First-principles data

Within r2SCAN ΔSCF on HSE06 geometries, a Si atom (bonded to 3 C at 1.89 to 1.95 Å and 1 Si at 2.46 Å; 1.8 Å from the defect's centre; 6.7 Å into the 4H-SiC from the interface) at a C vacancy (charge -2; 6.9 Å into the 4H-SiC from the interface) in a stack of SiO2 on 4H-SiC(11-20) (remark: atoms' shifts narrowly missed their lab check; one small model of the interface; the frozen core made Si's shifts 12% too large in test molecules) is found to have a Si 2p XPS chemical shift from the mean binding energy in the defect-free 4H-SiC interior of -1.79 eV.
A Si atom (bonded to 3 O at 1.56 to 1.66 Å and 1 F at 1.66 Å; bonded to the added F; 0.6 Å into the amorphous HfO2 from the SiO2/HfO2 interface nearest the channel's upper face) at an O vacancy with added F (charge +1; at the SiO2/HfO2 interface nearest the channel's upper face) in a stack of HfO2/SiO2/Si(001) stack with La doping in the dielectric was studied in r2SCAN ΔSCF on HSE06 geometries (remark: atoms' shifts narrowly missed their lab check; one small model of the interface; a final state kept from drawing electrons into an empty level; the frozen core made Si's shifts 12% too large in test molecules; includes this model's interface dipole), where its Si 2p BE shift (zero at the mean line inside defect-free Si) equals 4.38 eV.
A Si atom (bonded to 4 Si at 2.34 to 2.36 Å; 3.0 Å from the defect's centre; 6.5 Å into the Si from the interface) at interstitial H (charge +1; 7.0 Å into the Si from the interface) in a stack of SiO2/Si(001) was studied in PBEsol ΔSCF on HSE06 geometries (remark: atoms' shifts narrowly missed their lab check; one small model of the interface; the frozen core made Si's shifts 12% too large in test molecules), where its Si 2p BE shift (zero at the mean line inside defect-free Si) equals 0.37 eV, its initial-state (IS) core-level shift ΔEIS of Si 2p, with the mean binding energy inside the defect-free silicon taken as zero equals 0.37 eV and its total minus initial-state Si 2p binding energy shift, both relative to the interior average of the defect-free Si equals 0.00 eV.
A Si atom (bonded to 1 O at 1.62 Å, 2 N at 1.70 to 1.78 Å and 1 Cl at 2.07 Å; bonded to the added Cl; 4.1 Å into the amorphous Si4O5N2 from the interface) at a Si dangling bond (backed by two N and one O) with added Cl (charge 0; 4.2 Å into the amorphous Si4O5N2 from the interface) in a stack of Si4O5N2/Si(001) was studied in PBEsol ΔSCF on HSE06 geometries (remark: atoms' shifts narrowly missed their lab check; one small model of the interface; the frozen core made Si's shifts 12% too large in test molecules; includes this model's interface dipole), where its Si 2p BE shift (zero at the mean line inside defect-free Si) equals 3.44 eV, its initial-state (IS) core-level shift ΔEIS of Si 2p, with the mean binding energy inside the defect-free silicon taken as zero equals 1.91 eV and its total minus initial-state Si 2p binding energy shift, both relative to the interior average of the defect-free Si equals 1.53 eV.
Within LAK ΔSCF on r2SCAN geometries, a Si atom (bonded to 4 O at 1.57 to 1.67 Å; 3.0 Å from the defect's centre; 4.5 Å into the amorphous SiO2 from the electrode's outer plane) at Mg on Si's site (3.2 Å into the amorphous SiO2 from the electrode's outer plane) in a stack of Mo(110)/a-SiO2/Mo(110) (+1.8 O/nm²) (remark: atoms' shifts narrowly missed their lab check; one small model of the interface; the stack has a lower, rebuilt form; includes a wider rearrangement of the stack; the shift's zero is unsure by a few tenths of an eV; the frozen core made Si's shifts 12% too large in test molecules) is found to have a ΔEB(Si 2p) relative to the mean EB 3 to 5.5 Å from the metal in amorphous SiO2 without the defect of -0.57 eV.
A Si atom (bonded to 4 O at 1.58 to 1.64 Å; 3.9 Å from the defect's centre; 0.5 Å into the amorphous SiO2 from the interface) at interstitial H (charge +1; 1.0 Å into the amorphous SiO2 from the interface) in a stack of orthorhombic Hf0.5Zr0.5O2(100) film on an amorphous SiO2 substrate was studied in PBEsol ΔSCF on HSE06 geometries (remark: atoms' shifts narrowly missed their lab check; one small model of the interface; the alloy is an ordered stand-in; the frozen core made Si's shifts 12% too large in test molecules), where its Si 2p binding energy shift relative to the average inside the defect-free amorphous SiO2 equals -0.57 eV, its Si 2p core-level shift in the initial-state approximation, relative to the average for atoms inside the amorphous SiO2 in the absence of the defect equals -0.04 eV and its Si 2p binding energy shift arising from final-state effects, relative to the average line inside the amorphous SiO2 in the absence of the defect equals -0.53 eV.
Within PBEsol ΔSCF on HSE06 geometries, a Si atom (bonded to 1 O at 1.77 Å, 2 Si at 2.42 to 2.43 Å and 1 Hf at 3.08 Å; 1.3 Å from the defect's centre; 0.1 Å into the Si from the interface) at an O vacancy (charge 0; 1.0 Å into the amorphous HfO2 from the interface) in a stack of HfO2/Si(001) (remark: atoms' shifts narrowly missed their lab check; one small model of the interface; the frozen core made Si's shifts 12% too large in test molecules) is found to have a Si 2p binding energy shift with respect to the same atom without the defect of -0.88 eV, an initial-state Si 2p binding energy shift relative to the same atom in the defect-free structure of -0.50 eV and a contribution of final-state screening to the silicon 2p XPS shift compared with the same atom without the defect of -0.38 eV.
A Si atom (bonded to 1 O at 1.64 Å and 3 Si at 2.35 to 2.37 Å; bonded to the added O; 1.1 Å into the Si0.75Ge0.25 from the interface) at an N dangling bond (backed by two Si) with O in place of the N (charge 0; 0.1 Å into the amorphous SiO2 from the interface) in a stack of Si0.75Ge0.25(110) strained to Si, with nitrided SiO2 on top was studied in PBEsol ΔSCF on HSE06 geometries (remark: atoms' shifts narrowly missed their lab check; one small model of the interface; the frozen core made Si's shifts 12% too large in test molecules), where its Si 2p BE shift (reference: mean line position inside defect-free Si0.75Ge0.25) equals 0.64 eV, its Si 2p ΔBE (initial-state part, ref. mean BE inside Si0.75Ge0.25 without the defect) equals 0.22 eV and its total Si 2p BE shift minus its initial-state part (ref. mean line inside defect-free Si0.75Ge0.25) equals 0.42 eV.
Within HSE06 ΔSCF, a Si atom (bonded to 3 O at 1.62 to 1.66 Å and 1 Si at 2.47 Å; 1.3 Å from the defect's centre; 5.6 Å into the amorphous SiO2 from the interface) at an O vacancy (charge 0; 5.6 Å into the amorphous SiO2 from the interface) in a stack of SiO2 on Si0.5Ge0.5(001) pseudomorphic to Si (remark: atoms' shifts narrowly missed their lab check; one small model of the interface; the alloy is an ordered stand-in; the frozen core made Si's shifts 12% too large in test molecules; includes this model's interface dipole) is found to have a Si 2p BE shift (reference: mean line position inside defect-free Si0.5Ge0.5) of 3.77 eV.
An Al vacancy next to substitutional Si on the Al site in rhombohedral LaAlO3 (charge -2, atom: Si with 6 O at 1.71 to 1.84 Å, part of the defect) was studied in PBEsol ΔSCF on r2SCAN geometries (remark: such values missed their lab check; the frozen core may make Si's shifts 10 to 20% too large), where its Si 2p core-level binding energy shift relative to substitutional Si on the Al site in charge state +1 equals -0.53 eV.
A Si atom (bonded to 4 Si at 2.34 to 2.35 Å; 2.7 Å from the defect's centre; 7.1 Å into the Si from the Si/SiO2 interface at the channel's lower face) at interstitial H (charge -1; 7.4 Å into the Si from the Si/SiO2 interface at the channel's lower face) in a stack of (001) silicon with Hf0.5Zr0.5O2 over an interlayer of SiO2 was studied in r2SCAN ΔSCF on HSE06 geometries (remark: atoms' shifts narrowly missed their lab check; one small model of the interface; the frozen core made Si's shifts 12% too large in test molecules), where its Si 2p binding energy shift with respect to the same atom without the defect equals -0.47 eV.
A Si atom (bonded to 3 O at 1.58 to 1.60 Å and 1 F at 1.68 Å; bonded to the added F; 2.0 Å into the amorphous SiO2 from the interface at the Ga face (0001) of GaN) at an O vacancy with added F (charge 0; spin moment 1 μB; 1.0 Å into the amorphous SiO2 from the interface at the Ga face (0001) of GaN) in a stack of SiO2 on the polar faces of GaN was studied in HSE06 ΔSCF (remark: atoms' shifts narrowly missed their lab check; one small model of the interface; the mean of any spin-split line; the frozen core made Si's shifts 12% too large in test molecules), where its Si 2p binding energy shift with respect to the same atom without the defect equals 0.94 eV.
Within r2SCAN ΔSCF on HSE06 geometries, a Si atom (bonded to 2 N at 1.81 to 1.85 Å and 2 Si at 2.25 to 2.32 Å; 1.1 Å from the defect's centre; 3.7 Å into the amorphous Si3N4 from the interface at the N face (000-1) of Al0.25Ga0.75N) at an N vacancy (charge -1; 3.7 Å into the amorphous Si3N4 from the interface at the N face (000-1) of Al0.25Ga0.75N) in a stack of Si3N4/Al0.25Ga0.75N structure with polar interfaces (remark: atoms' shifts narrowly missed their lab check; one small model of the interface; the frozen core made Si's shifts 12% too large in test molecules) is found to have a Si 2p binding energy shift relative to the average inside the defect-free amorphous Si3N4 of -1.36 eV.
Within r2SCAN ΔSCF on HSE06 geometries, a Si atom (bonded to 1 Cl at 2.07 Å, 2 Si at 2.36 to 2.43 Å and 1 Ge at 2.41 Å; bonded to the added Cl; 0.5 Å into the Si0.75Ge0.25 from the Si0.75Ge0.25/SiO2 interface at the channel's upper face) at a Si dangling bond (backed by two Si and one Ge) with added Cl (charge 0; 0.5 Å into the amorphous SiO2 from the Si0.75Ge0.25/SiO2 interface at the channel's upper face) in a stack of HfO2/SiO2/strained-Si0.75Ge0.25(001) stack (Si in-plane lattice parameter) (remark: atoms' shifts narrowly missed their lab check; one small model of the interface; the alloy is an ordered stand-in; the frozen core made Si's shifts 12% too large in test molecules) is found to have a Si 2p binding energy shift with respect to the same atom without the defect of 0.71 eV.
Within r2SCAN ΔSCF on HSE06 geometries, a Si atom (bonded to 3 N at 1.76 to 1.78 Å; 1.8 Å from the defect's centre; 6.5 Å into the amorphous Si3N4 from the interface) at an N vacancy (charge -3; 6.2 Å into the amorphous Si3N4 from the interface) in a stack of SiO2 with an underlying Si3N4 layer (remark: atoms' shifts narrowly missed their lab check; one small model of the interface; not converged with the cell's size; the frozen core made Si's shifts 12% too large in test molecules) is found to have a Si 2p binding energy shift with respect to the same atom without the defect of -3.10 eV.
A Si atom (bonded to 4 O at 1.58 to 1.69 Å; bonded to the added O; 2.8 Å into the amorphous SiO2 from the electrode's outer plane) at interstitial O (1.8 Å into the amorphous SiO2 from the electrode's outer plane) in a stack of TiN(001)–amorphous SiO2–TiN(001) junction with O added at an areal density of 1.7 nm⁻² was studied in PBEsol ΔSCF on r2SCAN geometries (remark: atoms' shifts narrowly missed their lab check; one small model of the interface; the frozen core made Si's shifts 12% too large in test molecules), where its Si 2p binding energy shift with respect to the same atom without the defect equals 0.10 eV, its initial-state Si 2p binding energy shift relative to the same atom in the defect-free structure equals -0.40 eV and its contribution of final-state screening to the silicon 2p XPS shift compared with the same atom without the defect equals 0.50 eV.
A C vacancy next to substitutional Sc on the Si site in 4H-SiC (4H polytype, charge -1, on the C site with 4 Si at 1.88 to 1.90 Å and the Si site with 4 C at 1.88 to 1.89 Å, atom: Si with 3 C at 1.90 to 1.91 Å, 1.9 Å from the defect) was studied in HSE06 ΔSCF on r2SCAN geometries (remark: such values missed their lab check; the ground state's spin is unsure; the frozen core may make Si's shifts 10 to 20% too large), where its ΔEB(Si 2p) relative to the same site in the perfect lattice equals -1.50 eV and its ΔEB(Si 2p) relative to the perfect-crystal Si site average equals -1.48 eV.
Within r2SCAN ΔSCF on HSE06 geometries, a Si atom (bonded to 4 Si at 2.36 to 2.37 Å; 4.1 Å from the defect's centre; 0.7 Å into the Si from the interface) at interstitial H (charge +1; 1.3 Å into the Si from the interface) in a stack of pseudomorphic Si/Si0.75Ge0.25(001) (remark: atoms' shifts narrowly missed their lab check; one small model of the interface; the frozen core made Si's shifts 12% too large in test molecules) is found to have a Si 2p binding energy shift with respect to the same atom without the defect of 0.28 eV.
Within r2SCAN ΔSCF, Al on Ga's site next to Si on Ga's site in wurtzite GaN in P63mc (charge +1, atom: Si with 4 N at 1.78 to 1.79 Å, part of the defect) (remark: such values missed their lab check; the frozen core may make Si's shifts 10 to 20% too large) is found to have a Si 2p core-level binding energy shift relative to substitutional Si on the Ga site in charge state +1 of 0.02 eV, an initial-state contribution to the Si 2p core-level shift relative to substitutional Si on the Ga site in charge state +1 of 0.02 eV and a final-state contribution to the Si 2p core-level shift relative to Si on the Ga site in charge state +1 of 0.00 eV.
A Si atom (bonded to 2 Si at 2.36 to 2.48 Å and 1 Ge at 2.39 Å; 2.1 Å from the defect's centre; 6.3 Å into the Si0.5Ge0.5 from the interface) at a Si vacancy (charge 0; 7.7 Å into the Si0.5Ge0.5 from the interface) in a stack of pseudomorphic Si0.5Ge0.5 on Si(001) was studied in HSE06 ΔSCF (remark: atoms' shifts narrowly missed their lab check; one small model of the interface; the frozen core made Si's shifts 12% too large in test molecules), where its Si 2p BE shift (reference: mean line position inside defect-free Si0.5Ge0.5) equals 0.11 eV.